- rock salt SrO, temperature: 300: DFT-HSE06 lattice contribution to the thermal conductivity at 300 K, maximum over all directions (Boltzmann transport, HSE06) 11.65 W/m-K, directionally averaged lattice thermal conductivity κL of the isotopically pure crystal at 300 K from the HSE06 phonon BTE 11.68 W/m-K, proportion of heat-carrying phonon scattering due to 4-phonon interactions at 300 K (Peierls-Boltzmann equation, HSE06 hybrid functional) 12.4 %, κ-weighted median phonon MFP (HSE06, BTE, 300 K) 70.3 nm, a-axis lattice thermal conductivity at 300 K (BTE, HSE06) 11.65 W/m-K, lattice thermal conductivity along the b axis at 300 K from the Boltzmann transport equation with HSE06 11.65 W/m-K [measured: thermal conductivity = 5 W/(m K) (cubic, 293 K)]
- silver mercury indium selenide (AgHg2InSe4) (I-42m, tetragonal), temperature: 300: DFT-HSE06 (remark: k-mesh untested) lattice contribution to the thermal conductivity at 300 K, maximum over all directions (Boltzmann transport, HSE06) 0.79 W/m-K, directionally averaged lattice thermal conductivity κL of the isotopically pure crystal at 300 K from the HSE06 phonon BTE 0.77 W/m-K, a-axis lattice thermal conductivity at 300 K (BTE, HSE06) 0.79 W/m-K, lattice thermal conductivity along the b axis at 300 K from the Boltzmann transport equation with HSE06 0.79 W/m-K, HSE06 κph(300 K) along the crystallographic c axis from the Peierls–Boltzmann equation 0.72 W/m-K
- LiNbO3-type ZnSnO3: DFT-HSE06 lattice contribution to the thermal conductivity at 300 K, maximum over all directions (Boltzmann transport, HSE06) 8.39 W/m-K
- KZn4SbO7 (P63mc, hexagonal), temperature: 300: DFT-HSE06 lattice contribution to the thermal conductivity at 300 K, maximum over all directions (Boltzmann transport, HSE06) 5.95 W/m-K, directionally averaged lattice thermal conductivity κL of the isotopically pure crystal at 300 K from the HSE06 phonon BTE 5.87 W/m-K, proportion of heat-carrying phonon scattering due to 4-phonon interactions at 300 K (Peierls-Boltzmann equation, HSE06 hybrid functional) 15.5 %, κ-weighted median phonon MFP (HSE06, BTE, 300 K) 45.3 nm, a-axis lattice thermal conductivity at 300 K (BTE, HSE06) 5.95 W/m-K, lattice thermal conductivity along the b axis at 300 K from the Boltzmann transport equation with HSE06 5.95 W/m-K
- sodium tantalum oxide (Na5TaO5) (C2/c, monoclinic), temperature: 300: DFT-HSE06 lattice contribution to the thermal conductivity at 300 K, maximum over all directions (Boltzmann transport, HSE06) 3.40 W/m-K, directionally averaged lattice thermal conductivity κL of the isotopically pure crystal at 300 K from the HSE06 phonon BTE 2.77 W/m-K, proportion of heat-carrying phonon scattering due to 4-phonon interactions at 300 K (Peierls-Boltzmann equation, HSE06 hybrid functional) 7.7 %, κ-weighted median phonon MFP (HSE06, BTE, 300 K) 19.3 nm, a-axis lattice thermal conductivity at 300 K (BTE, HSE06) 3.17 W/m-K, lattice thermal conductivity along the b axis at 300 K from the Boltzmann transport equation with HSE06 2.27 W/m-K
- Rb2HfSi3O9 (P63/m, hexagonal): DFT-HSE06 lattice contribution to the thermal conductivity at 300 K, maximum over all directions (Boltzmann transport, HSE06) 1.89 W/m-K
- YAlTeO6 (P312, trigonal), temperature: 300: DFT-HSE06 lattice contribution to the thermal conductivity at 300 K, maximum over all directions (Boltzmann transport, HSE06) 13.62 W/m-K, directionally averaged lattice thermal conductivity κL of the isotopically pure crystal at 300 K from the HSE06 phonon BTE 12.72 W/m-K, proportion of heat-carrying phonon scattering due to 4-phonon interactions at 300 K (Peierls-Boltzmann equation, HSE06 hybrid functional) 2.8 %, κ-weighted median phonon MFP (HSE06, BTE, 300 K) 47.7 nm, a-axis lattice thermal conductivity at 300 K (BTE, HSE06) 13.62 W/m-K, lattice thermal conductivity along the b axis at 300 K from the Boltzmann transport equation with HSE06 13.62 W/m-K
- perovskite NdScO3: DFT-HSE06 lattice contribution to the thermal conductivity at 300 K, maximum over all directions (Boltzmann transport, HSE06) 5.52 W/m-K
- Sr3Ta6Si4O26 (P-62m), temperature: 300: DFT-HSE06 lattice contribution to the thermal conductivity at 300 K, maximum over all directions (Boltzmann transport, HSE06) 2.07 W/m-K, directionally averaged lattice thermal conductivity κL of the isotopically pure crystal at 300 K from the HSE06 phonon BTE 1.42 W/m-K, proportion of heat-carrying phonon scattering due to 4-phonon interactions at 300 K (Peierls-Boltzmann equation, HSE06 hybrid functional) 17.0 %, κ-weighted median phonon MFP (HSE06, BTE, 300 K) 1.2 nm, a-axis lattice thermal conductivity at 300 K (BTE, HSE06) 1.05 W/m-K, lattice thermal conductivity along the b axis at 300 K from the Boltzmann transport equation with HSE06 1.05 W/m-K
- chalcopyrite CuGaS2: DFT-HSE06 lattice contribution to the thermal conductivity at 300 K, maximum over all directions (Boltzmann transport, HSE06) 10.15 W/m-K
- strontium aluminum arsenide (Sr3Al2As4) (C2/c, monoclinic): DFT-HSE06 lattice contribution to the thermal conductivity at 300 K, maximum over all directions (Boltzmann transport, HSE06) 1.83 W/m-K
- Mg2InPN4 (Pmn21): DFT-HSE06 lattice contribution to the thermal conductivity at 300 K, maximum over all directions (Boltzmann transport, HSE06) 34.78 W/m-K, HSE06 gain in phonon thermal conductivity at 300 K on removing isotope scattering 1.91 %
- Cu2HgSiTe2Se2 (Fmm2, orthorhombic), temperature: 300: DFT-HSE06 lattice contribution to the thermal conductivity at 300 K, maximum over all directions (Boltzmann transport, HSE06) 1.09 W/m-K, directionally averaged lattice thermal conductivity κL of the isotopically pure crystal at 300 K from the HSE06 phonon BTE 0.99 W/m-K, proportion of heat-carrying phonon scattering due to 4-phonon interactions at 300 K (Peierls-Boltzmann equation, HSE06 hybrid functional) 32.0 %, κ-weighted median phonon MFP (HSE06, BTE, 300 K) 27.1 nm, a-axis lattice thermal conductivity at 300 K (BTE, HSE06) 1.01 W/m-K, lattice thermal conductivity along the b axis at 300 K from the Boltzmann transport equation with HSE06 1.09 W/m-K
- CuMgInTe3 (Cm): DFT-HSE06 lattice contribution to the thermal conductivity at 300 K, maximum over all directions (Boltzmann transport, HSE06) 6.98 W/m-K, HSE06 gain in phonon thermal conductivity at 300 K on removing isotope scattering 1.53 %
- barium zinc oxide (Ba3ZnO4) (R-3c, rhombohedral), temperature: 300: DFT-HSE06 lattice contribution to the thermal conductivity at 300 K, maximum over all directions (Boltzmann transport, HSE06) 1.61 W/m-K, directionally averaged lattice thermal conductivity κL of the isotopically pure crystal at 300 K from the HSE06 phonon BTE 1.57 W/m-K, proportion of heat-carrying phonon scattering due to 4-phonon interactions at 300 K (Peierls-Boltzmann equation, HSE06 hybrid functional) 14.0 %, κ-weighted median phonon MFP (HSE06, BTE, 300 K) 8.4 nm, a-axis lattice thermal conductivity at 300 K (BTE, HSE06) 1.55 W/m-K, lattice thermal conductivity along the b axis at 300 K from the Boltzmann transport equation with HSE06 1.55 W/m-K
- grossite CaAl4O7, temperature: 300: DFT-HSE06 lattice contribution to the thermal conductivity at 300 K, maximum over all directions (Boltzmann transport, HSE06) 12.23 W/m-K, directionally averaged lattice thermal conductivity κL of the isotopically pure crystal at 300 K from the HSE06 phonon BTE 9.77 W/m-K, proportion of heat-carrying phonon scattering due to 4-phonon interactions at 300 K (Peierls-Boltzmann equation, HSE06 hybrid functional) 6.9 %, κ-weighted median phonon MFP (HSE06, BTE, 300 K) 41.6 nm, a-axis lattice thermal conductivity at 300 K (BTE, HSE06) 8.90 W/m-K, lattice thermal conductivity along the b axis at 300 K from the Boltzmann transport equation with HSE06 8.10 W/m-K
- PtSO4 (C2/c, monoclinic): DFT-HSE06 lattice contribution to the thermal conductivity at 300 K, maximum over all directions (Boltzmann transport, HSE06) 14.41 W/m-K
- Cu2CdSiTe2S2 (C2): DFT-HSE06 lattice contribution to the thermal conductivity at 300 K, maximum over all directions (Boltzmann transport, HSE06) 3.65 W/m-K
- CuHg2AlTe4 (Pmn21): DFT-HSE06 lattice contribution to the thermal conductivity at 300 K, maximum over all directions (Boltzmann transport, HSE06) 1.68 W/m-K
- half-Heusler TiCoSb (F-43m, cubic), temperature: 300: DFT-HSE06 lattice contribution to the thermal conductivity at 300 K, maximum over all directions (Boltzmann transport, HSE06) 26.87 W/m-K, directionally averaged lattice thermal conductivity κL of the isotopically pure crystal at 300 K from the HSE06 phonon BTE 27.55 W/m-K, proportion of heat-carrying phonon scattering due to 4-phonon interactions at 300 K (Peierls-Boltzmann equation, HSE06 hybrid functional) 3.0 %, κ-weighted median phonon MFP (HSE06, BTE, 300 K) 83.2 nm, a-axis lattice thermal conductivity at 300 K (BTE, HSE06) 26.87 W/m-K, lattice thermal conductivity along the b axis at 300 K from the Boltzmann transport equation with HSE06 26.87 W/m-K [measured: thermal conductivity = 8.07 W/(m K) (half-Heusler, 300 K, lattice part, electronic part subtracted by Wiedemann-Franz law)]
- Rb2Mn3O4 (Ibam), temperature: 300: DFT-HSE06 (remark: without scattering by spins) lattice contribution to the thermal conductivity at 300 K, maximum over all directions (Boltzmann transport, HSE06) 1.88 W/m-K, directionally averaged lattice thermal conductivity κL of the isotopically pure crystal at 300 K from the HSE06 phonon BTE 1.37 W/m-K, a-axis lattice thermal conductivity at 300 K (BTE, HSE06) 1.88 W/m-K, lattice thermal conductivity along the b axis at 300 K from the Boltzmann transport equation with HSE06 1.24 W/m-K, HSE06 κph(300 K) along the crystallographic c axis from the Peierls–Boltzmann equation 0.99 W/m-K
- Zn3Al2SeS5 (Cm), temperature: 300: DFT-HSE06 lattice contribution to the thermal conductivity at 300 K, maximum over all directions (Boltzmann transport, HSE06) 10.59 W/m-K, directionally averaged lattice thermal conductivity κL of the isotopically pure crystal at 300 K from the HSE06 phonon BTE 10.23 W/m-K, proportion of heat-carrying phonon scattering due to 4-phonon interactions at 300 K (Peierls-Boltzmann equation, HSE06 hybrid functional) 8.1 %, κ-weighted median phonon MFP (HSE06, BTE, 300 K) 162.2 nm, a-axis lattice thermal conductivity at 300 K (BTE, HSE06) 10.56 W/m-K, lattice thermal conductivity along the b axis at 300 K from the Boltzmann transport equation with HSE06 10.33 W/m-K
- ZnBeGe2N4 (I-4, tetragonal): DFT-HSE06 lattice contribution to the thermal conductivity at 300 K, maximum over all directions (Boltzmann transport, HSE06) 59.18 W/m-K
- barium copper oxide (BaCu2O2) (I41/amd, tetragonal): DFT-HSE06 lattice contribution to the thermal conductivity at 300 K, maximum over all directions (Boltzmann transport, HSE06) 2.79 W/m-K, HSE06 gain in phonon thermal conductivity at 300 K on removing isotope scattering 0.88 %